Computed values

Within HSE06, In substituting for Pt in Pt2B [P63/mmc] (1 in 16) is found to have a N(E) within ~0.4 eV of E_F of 0.315 states/eV per atom.
A neutral Pd vacancy in Ca3Pd4Al4 [I-42m] (33-atom cell) was studied in r2SCAN, where its N(E) within ~0.4 eV of E_F equals 0.438 states/eV per atom.
Within r2SCAN, hexagonal Mg14NbCu [P-6m2, hexagonal] is found to have a N(E) within ~0.4 eV of E_F of 0.429 states/eV per atom.
NbGe2 [P3212] was studied in HISS, where its N(E) within ~0.4 eV of E_F equals 0.281 states/eV per atom.
Within PBEsol, monoclinic Pd7SeTe8 [Cm, monoclinic] (dopants far apart) is found to have a N(E) within ~0.4 eV of E_F of 0.532 states/eV per atom.
A neutral vanadium vacancy in monoclinic Nb4VSi3 [C2/c, monoclinic] (supercell of 32 atoms) was studied in BEEF-vdW, where its N(E) within ~0.4 eV of E_F equals 0.649 states/eV per atom.
Within HSE03, rhombohedral Nb2VWC3 [R3m, rhombohedral] is found to have a N(E) within ~0.4 eV of E_F of 0.307 states/eV per atom.
Within HSE03, a neutral hafnium vacancy (site 6 of 6) in monoclinic Hf6TiC5N2 [Cm, monoclinic] (supercell of 42 atoms) is found to have a N(E) within ~0.4 eV of E_F of 0.122 states/eV per atom.
A nickel atom occupying a cobalt lattice site (site 5 of 10) in trigonal Co5Cu2 [P3m1, trigonal] (doped with 10% nickel) was studied in PBEsol, where its N(E) within ~0.4 eV of E_F equals 0.854 states/eV per atom, its DOS spin polarization near E_F equals -53.71 %, its total spin moment m_s of the cell equals 14.88 μB and its highest spin magnetic moment among all atomic sites equals 1.652 μB.
Within r2SCAN, orthorhombic ordered Sc2Te0.25Se0.75 [Amm2, orthorhombic] is found to have a N(E) within ~0.4 eV of E_F of 0.764 states/eV per atom and a ΔH_mix relative to Sc2Te (I4/mmm) and Sc2Se (I4/mmm) of 16.26 meV atom⁻¹.
Within r2SCAN+rVV10, a neutral zinc-on-yttrium antisite (8-fold site) in tetragonal Y4FeZn3 [P4/mmm, tetragonal] (supercell of 32 atoms) (remark: doubtful: this method may have relaxed the cell to another structure than the given one) is found to have a N(E) within ~0.4 eV of E_F of 0.667 states/eV per atom, a DOS spin polarization near E_F of -7.76 %, a total spin moment m_s of the cell of 9.678 μB and a highest spin magnetic moment among all atomic sites of 3.124 μB.
Within HSE06, FeIrB [Fdd2] is found to have a N(E) within ~0.4 eV of E_F of 0.247 states/eV per atom, a DOS spin polarization near E_F of -43.92 % and a highest spin magnetic moment among all atomic sites of 3.208 μB.
A silver atom occupying a palladium lattice site (site 2 of 5) in tetragonal Pd12AuBi3 [P4/mmm, tetragonal] (1 out of 24) was studied in BEEF-vdW, where its N(E) within ~0.4 eV of E_F equals 0.588 states/eV per atom.
Within PBEsol, tetragonal Sr2Pd4GeBi3 [P-4m2, tetragonal] is found to have a N(E) within ~0.4 eV of E_F of 0.502 states/eV per atom.
Within HSE06, the neutral aluminum self-interstitial in trigonal LaInAl [P31m, trigonal] (supercell of 27 atoms) (remark: doubtful: the cells may differ in a second way, such as a distortion that only some of them made, so their differences needn't come from the stated change) is found to have a N(E) within ~0.4 eV of E_F of 0.349 states/eV per atom.
Within r2SCAN, a neutral zirconium vacancy in tetragonal Mg2Hf2Zr [I4/mmm, tetragonal] (supercell of 25 atoms) is found to have a N(E) within ~0.4 eV of E_F of 0.796 states/eV per atom.